First-principles data

HSE06 hybrid DFT predicts that an O(C)-Mg(Si) pair in 4H-carborundum (4H polytype, charge -1, spin 1/2, on the hexagonal site of C and the quasi-cubic site of Si, about Cs symmetry, nucleus: Mg with 1 O at 2.05 Å and 3 C at 2.07 to 2.10 Å, part of the defect, 3.42 Å from the atom with the most spin) (remark: the isotropic part lacks core polarization) has an isotropic HFCC of magnesium-25 of -0.80 MHz and an anisotropic ²⁵Mg hyperfine coupling constant b (A∥ = a + 2b) of -0.09 MHz. ωB97M-V/SMD//B3LYP-D4 gives the aqueous cleavage of the Si-Si bond of SiH2-SiH2 in the ring SiH2(SiH2)4 (a cluster model of amorphous silicon) by OH⁻ (3 further explicit waters, etchant at 1 mol/L, associative path) (remark: this method missed its lab check) an electronic energy change on forming the reactant complex from the isolated reactants of -38.2 kJ/mol, an electronic energy of TS1 (Si–O bond formation) relative to the isolated reactants of -31.2 kJ/mol, a first-intermediate (adduct) electronic energy relative to the free reactants of -47.4 kJ/mol, an electronic energy of the second transition state (Si–Si bond breaking) with respect to the isolated reactants of -12.8 kJ/mol, an electronic energy change from the isolated reactants to the second intermediate (bond cleaved, center bearing a new group) of -56.4 kJ/mol and an E_elec(TS3, H transfer) − ΣE_elec(isolated reactants) of -31.1 kJ/mol. optB88-vdW//rev-vdW-DF2 predicts that conversion of the ring substituent CH(CH3)2 to C(CH3)2 in adsorbed cyclo[C(CH(CH3)2)CHCHC(CH3)(O)CHCH] by O*, with formation of OH*, on Ru(10-11) (remark: the same calculation in rev-vdW-DF2 missed its lab check; a lower path, on which other bonds change too, may exist; only an estimate, as no saddle converged) has an E_act vs. separately adsorbed reactants of 1.54 eV. r2SCAN meta-GGA gives a Ga atom (bonded to 4 O; 3.75 Å from the defect) at an O vacancy (charge 0; the missing O was bonded to 3 Ga; nearest metals Ga at 1.5 Å, Ga at 1.6 Å, Ga at 2.1 Å, Ga at 3.3 Å and Ga at 3.4 Å) in a-In-Ga-O (cation ratio In:Ga = 1:5) (remark: not checked against measurements; a learned potential made the glass; with the core hole its sign may differ) a Ga 1s XPS binding energy shift (initial-state approximation) referenced to the mean of all Ga sites in the defect-free film of 0.90 eV and an initial-state Ga 1s core-level shift (CLS) from the same atom's binding energy in the pristine structure of 0.35 eV. r2SCAN+rVV10 gives a surface O atom (bonded to 5 Mg, and to B of the adsorbate; 0.2 Å above the adsorbate-free surface's top heavy atom) beside intact adsorbed BF3 on bare MgO(100) surface (surface concentration Γ = 0.71 nm⁻²) a d_min(O–Mg) of 2.18 angstrom, a d_max(O–Mg) of 2.36 angstrom and an O–B bond length to the adsorbate of 1.46 angstrom. r2SCAN ΔSCF on r2SCAN+rVV10 geometries gives a surface Pt atom (bonded to 9 Pt, and to Ti of the adsorbate; 0.1 Å above the adsorbate-free surface's top heavy atom) beside the adsorbed product of the step TiCl4 → TiCl3* + Cl* on bare Pt(111) (coverage 0.94 per nm²) (remark: its lab check passed, but had no case like this; the program warned about the relaxation's electronic state; the product may have lower forms) a Pt 4f7/2 binding energy (referenced to the Fermi level, calibrated to one measured line) of 71.62 eV, an EB(Pt 4f7/2) − EB(substrate Pt 4f7/2) of 0.56 eV, a ΔBE_initial(Pt 4f7/2) vs. substrate peak of 0.15 eV and a final-state component of the Pt 4f7/2 CLS (referenced to the substrate line) of 0.41 eV. r2SCAN+rVV10 gives the reaction Sn-O-H* + ZrCl4 → Sn-O-ZrCl3* + HCl (next cycle's ligand exchange; following O-H* + SnCl4 → O-SnCl3* + HCl and then O-SnCl3* + H2O → O-SnCl2(OH)* + HCl and then O-SnCl2(OH)* + H2O → O-SnCl(OH)2* + HCl and then O-SnCl(OH)2* + H2O → O-Sn(OH)3* + HCl; the grafted Sn is bonded to one O and one OH of the surface) on (101) surface of α-cristobalite SiO2 with 4.9 Q³ silanols per nm² (simulation cell of area 1.63 nm²) (remark: the starting surface has a lower form) a position of the slab's highest filled level on the vacuum scale following the reaction and release of any volatile product of -8.15 eV, an E_LUMO of the reacted slab vs. vacuum (any gas-phase product removed) of -3.69 eV and a difference in surface-normal dipole per cell, reacted surface without any gaseous product minus the step's starting surface (positive towards the vacuum) of -0.68 e Å. r2SCAN on r2SCAN+rVV10 geometries predicts that a surface O atom (bonded to H and Zn, and to Ti of the adsorbate; accepting an H bond from O; 0.1 Å above the adsorbate-free surface's top heavy atom) beside the adsorbed product of the step O-H* + TiCl4 → O-TiCl3* + HCl on hydroxylated wurtzite ZnO(10-10) slab with surface densities of 3.0 terminal OH, 3.0 bridging OH and 3.0 H2O per nm² (surface concentration Γ = 0.75 nm⁻²) (remark: the product may have lower forms) has a ground-state QTAIM charge of O of -1.28 e and a final-state Bader charge of O, including the core-hole charge of -0.80 e. PBEsol on HSE06 geometries gives Sr on Al's site in wurtzite AlN (space group P63mc) (charge +1, spin 1, about Cs symmetry) a total net spin on aluminum atoms of 0.03 electrons, a total net spin on nitrogen atoms of 1.86 electrons and a total net spin on strontium atoms of 0.11 electrons. r2SCAN+rVV10//rev-vdW-DF2 gives the reaction Mo(C6H6)* → Mo(cyclo[CCHCHCHCHCH])* + H* on Mo(321) (remark: the same calculation in rev-vdW-DF2 missed its lab check; an adsorbate's ring lies on the surface, and has nearly left its metal; the barrier may be too low, as DFT didn't follow the whole path) an intrinsic activation energy of the surface step, from the adsorbed reactant of 0.82 eV. r2SCAN ΔSCF on r2SCAN+rVV10 geometries predicts that a surface O atom (bonded to H and 2 Hf, and to Hf of the adsorbate; 0.2 Å above the adsorbate-free surface's top heavy atom) beside the adsorbed product of the step O-Hf(NMe2)3* + H2O → O-Hf(NMe2)2(OH)* + HNMe2 (earlier: Hf(NMe2)4 binds at O-H and loses NMe2 as HNMe2) on hydroxylated m-HfO2(001) at a bridging OH coverage of 7.6 nm⁻² (surface concentration Γ = 0.95 nm⁻²) (remark: its lab check passed, but had no case like this; the product may have lower forms) has an O 1s core ionization energy (relative to the vacuum level of the surface with no adsorbate, calibrated using one experimental peak) of 537.12 eV, an EB(O 1s) − EB(substrate O 1s) of 1.82 eV, a ΔBE_initial(O 1s) vs. substrate peak of 0.91 eV and a final-state component of the O 1s CLS (referenced to the substrate line) of 0.91 eV. r2SCAN+rVV10 on rev-vdW-DF2 geometries predicts that an ordered monolayer of the sulfonic acid C12H26O3S (R-SO3H → RSO3* + H*, R = dodecyl, H* on a surface anion) on bare RuO2(110) surface (remark: not checked against measurements; r2SCAN+rVV10's magnetism here may be an artefact; a small difference, which magnifies errors; at one density or more, not every molecule is bonded to the surface; at one density or more, protons moved, so the layer isn't quite the equation's product; at one density or more, without spin, though the layer may be magnetic) has a reaction energy per additional molecule as coverage goes from 3.40 to 5.10 nm⁻² (negative if favourable) of -1.8 eV.